First-principles data

gas-phase dissociative ionization e⁻ + NiCl2(NMe3) → NiCl(NMe3)⁺ + Cl + 2 e⁻ by r2SCAN-D4//ωB97X-D3(BJ) (remark: not checked against measurements) -> thermodynamic energy threshold E_thr at 0 K 10.83 eV
the gas-phase ion-pair formation e⁻ + SiF3(O2CH) → SiF3⁻ + O2CH⁺ (rearranged) + e⁻ by ωB97M-V//ωB97X-D3(BJ) (remark: not checked against measurements) -> thermodynamic energy threshold E_thr at 0 K 10.41 eV
the gas-phase dissociative electron attachment e⁻ + TiCl3(OAc) → TiCl3⁻ + OAc by PBE0-D3(BJ)//ωB97X-D3(BJ) (remark: not checked against measurements) -> thermodynamic energy threshold E_thr at 0 K 1.81 eV
gas-phase dissociative ionization e⁻ + BH2(OiPr) → BH2 + OiPr⁺ (rearranged) + 2 e⁻ by CCSD(T)//ωB97X-D3(BJ) (remark: not checked against measurements) -> thermodynamic energy threshold E_thr at 0 K 11.77 eV
the gas-phase dissociative ionization e⁻ + IrCp(OH2) → IrCp + H2O⁺ + 2 e⁻ by PBE0-D3(BJ)//ωB97X-D3(BJ) (remark: not checked against measurements; a ground state's spin is unsure) -> thermodynamic energy threshold E_thr at 0 K 13.28 eV
gas-phase dissociative ionization e⁻ + SH(OEt) → S(OEt)⁺ + H + 2 e⁻ by r2SCAN-D4//ωB97X-D3(BJ) (remark: not checked against measurements) -> thermodynamic energy threshold E_thr at 0 K 11.64 eV
gas-phase dissociative ionization e⁻ + Si(SiMe3)F2 → Si(SiMe3)F⁺ + F + 2 e⁻ by PBE0-D3(BJ)//ωB97X-D3(BJ) (remark: not checked against measurements) -> thermodynamic energy threshold E_thr at 0 K 12.77 eV
the gas-phase dissociative ionization e⁻ + GeMe3(NCO) → GeMe2(NCO) + CH3⁺ + 2 e⁻ by PBE0-D3(BJ)//ωB97X-D3(BJ) (remark: not checked against measurements) -> thermodynamic energy threshold E_thr at 0 K 13.31 eV
gas-phase dissociative ionization e⁻ + BMe(NH2)2 → BMe(NH2) + NH2⁺ + 2 e⁻ by r2SCAN-D4//ωB97X-D3(BJ) (remark: not checked against measurements) -> thermodynamic energy threshold E_thr at 0 K 16.21 eV
reaction IrI(CO)(g) + e⁻ → Ir(CO)⁺(g) + I(g) + 2e⁻ by PBE0-D3(BJ)//ωB97X-D3(BJ) (remark: not checked against measurements; a ground state's spin is unsure) -> thermodynamic energy threshold E_thr at 0 K 11.01 eV
reaction CuCl2(g) + e⁻ → CuCl⁺(g) + Cl(g) + 2e⁻ by B2GP-PLYP-D3(BJ)//ωB97X-D3(BJ) (remark: not checked against measurements; the double hybrid and the other functionals disagree) -> thermodynamic energy threshold E_thr at 0 K 11.96 eV
gas-phase dissociative ionization e⁻ + TeMeBr → TeBr + CH3⁺ + 2 e⁻ by PBE0-D3(BJ)//ωB97X-D3(BJ) (remark: not checked against measurements) -> thermodynamic energy threshold E_thr at 0 K 12.16 eV
reaction TaCl3Br(g) + e⁻ → TaCl2Br⁺(g) + Cl(g) + 2e⁻ by PBE0-D3(BJ)//ωB97X-D3(BJ) (remark: not checked against measurements) -> thermodynamic energy threshold E_thr at 0 K 11.85 eV
the gas-phase dissociative electron attachment e⁻ + Si(iPr)F3 → SiF3⁻ + iPr by B2GP-PLYP-D3(BJ)//ωB97X-D3(BJ) (remark: not checked against measurements) -> thermodynamic energy threshold E_thr at 0 K 1.62 eV
the gas-phase ion-pair formation e⁻ + C2F5Br → CF2Br⁺ + CF3⁻ + e⁻, parent molecule: bromopentafluoroethane by PBE0-D3(BJ)//ωB97X-D3(BJ) (remark: not checked against measurements) -> thermodynamic energy threshold E_thr at 0 K 10.59 eV
reaction OsBr4(g) + e⁻ → OsBr3⁺(g) + Br(g) + 2e⁻ by CCSD(T)//ωB97X-D3(BJ) (remark: not checked against measurements; a ground state's spin is unsure) -> thermodynamic energy threshold E_thr at 0 K 10.93 eV
the gas-phase ion-pair formation e⁻ + Ru(CO)(PH3) → Ru(CO)⁻ + PH3⁺ + e⁻ by r2SCAN-D4//ωB97X-D3(BJ) (remark: not checked against measurements; a ground state's spin is unsure) -> thermodynamic energy threshold E_thr at 0 K 9.84 eV
gas-phase ion-pair formation e⁻ + GeMe2(tBu) → GeMe2⁻ + tBu⁺ + e⁻ by PBE0-D3(BJ)//ωB97X-D3(BJ) (remark: not checked against measurements) -> thermodynamic energy threshold E_thr at 0 K 7.86 eV
gas-phase dissociative electron attachment e⁻ + ZnEt(tBu) → ZnEt + tBu⁻ by PBE0-D3(BJ)//ωB97X-D3(BJ) (remark: not checked against measurements) -> thermodynamic energy threshold E_thr at 0 K 2.54 eV
the gas-phase dissociative electron attachment e⁻ + RhF2(NH2) → RhF2 + NH2⁻ by B2GP-PLYP-D3(BJ)//ωB97X-D3(BJ) (remark: not checked against measurements; a ground state's spin is unsure) -> thermodynamic energy threshold E_thr at 0 K 1.20 eV
the gas-phase dissociative ionization e⁻ + MnI(CO)4 → Mn(CO)4⁺ + I + 2 e⁻ by ωB97M-V//ωB97X-D3(BJ) (remark: not checked against measurements; far from the other functionals; a ground state's spin is unsure) -> thermodynamic energy threshold E_thr at 0 K 9.33 eV
electron-impact fragmentation of BCl2(NCO) gas into the positive ion BCl2⁺ and the negative ion NCO⁻ by CCSD(T)//ωB97X-D3(BJ) (remark: not checked against measurements) -> thermodynamic energy threshold E_thr at 0 K 9.43 eV
ionizing collision of an electron with a free SiH2(NH2) molecule producing SiH(NH2) + H⁺ + 2e by r2SCAN-D4//ωB97X-D3(BJ) (remark: not checked against measurements) -> thermodynamic energy threshold E_thr at 0 K 16.01 eV
ionizing collision of an electron with a free SnOF2 molecule producing SnF2 + O⁺ + 2e by CCSD(T)//ωB97X-D3(BJ) (remark: not checked against measurements) -> thermodynamic energy threshold E_thr at 0 K 15.52 eV